DFT results

[r2SCAN+rVV10] polar orthorhombic (Pca21) ZrO2 with Sr on 6.25% of the cation sites and compensating vacancies on 3.12% of the O sites, lattice-matched to the polar phase's (001) plane under 0% biaxial strain, own minimum-energy orientation, cation disorder from a single Zr30Sr2O62 SQS: Sr effective coordination number = 6.2, average length of bonds to Sr = 2.455 angstrom, Zr effective coordination number = 6.5, average length of bonds to Zr = 2.139 angstrom, O effective coordination number = 3.3, average length of bonds to O = 2.142 angstrom
[r2SCAN+rVV10] perovskite SrHfO3 supercell of 8 formula units with 2 Sr replaced by Nd and another 1 Sr removed, unstressed, most stable arrangement identified, Pm space group (remark: not checked against measurements): effective coordination number (ECoN) of Sr = 7.9, greatest distance of any Sr atom from its ideal site = 0.23 angstrom, mean Hf–X distance (X = bonded atom) = 2.076 angstrom, shortest Hf–X bond (X = any bonded atom) = 2.016 angstrom, effective coordination number (ECoN) of Hf = 6, greatest distance of any Hf atom from its ideal site = 0.08 angstrom
[r2SCAN+rVV10] polar orthorhombic (Pca21) Hf0.5Zr0.5O2 with Sr on 3.12% of the cation sites and compensating vacancies on 1.56% of the O sites, clamped to the polar phase's (001) plane at +3% biaxial strain, in its own lowest orientation, one quasi-random Zr16Hf15SrO63 cell: Sr effective coordination number = 6.3, average length of bonds to Sr = 2.464 angstrom, Hf effective coordination number = 6.4, average length of bonds to Hf = 2.134 angstrom, Zr effective coordination number = 6.4, average length of bonds to Zr = 2.150 angstrom